First-principles data

According to r²SCAN+rVV10, the reaction S-S + NH3 → S-NH2 + H-S of one molecule with one S-S bond in a-GeS2 (at one 2.06 Å bond picked as typical, with the attacked S bonded to 2 S, and the leaving S to 1 S and 1 Ge at an angle of 96° to the bond) (remark: a learned potential made the glass) has a zero-point vibrational energy correction for the pre-reactive complex with respect to the separated molecule and glass of 0.08 eV, a zero-point correction to ETS, with the free gas and the empty glass as reference of -0.03 eV and a ZPE correction to ΔE_rxn (relative to the separated gas molecule and glass) of 0.03 eV. According to r²SCAN+rVV10, the reaction Al-O + H2 → Al-H + H-O of one molecule with one Al-O bond in a-Al2SiO5 (breaking one 1.92 Å bond, chosen for its low saddle-point energy, between an attacked Al with 5 O ligands and a leaving O linking 3 Al at 124° and 127° to the bond) (remark: a learned potential made the glass) has a zero-point vibrational energy correction for the pre-reactive complex with respect to the separated molecule and glass of 0.11 eV, a zero-point correction to ETS, with the free gas and the empty glass as reference of 0.14 eV and a ZPE correction to ΔE_rxn (relative to the separated gas molecule and glass) of 0.23 eV. At the r²SCAN+rVV10 level, the reaction Si-O + H2S → Si-SH + H-O of one molecule with one Si-O bond in borophosphosilicate glass (BPSG) with 3 B and 2 P atoms per 14 Si atoms (Si28B6P4O75 cell) (one bond selected for low product energy, r = 1.6 Å, CN(attacked Si) = 4 O, CN(leaving O) = 1 B + 1 Si, angle at the leaving atom 140°) (remark: the glass is a bond-switching model) shows a zero-point vibrational energy correction for the pre-reactive complex with respect to the separated molecule and glass of 0.07 eV, a zero-point correction to ETS, with the free gas and the empty glass as reference of 0.02 eV and a ZPE correction to ΔE_rxn (relative to the separated gas molecule and glass) of 0.16 eV.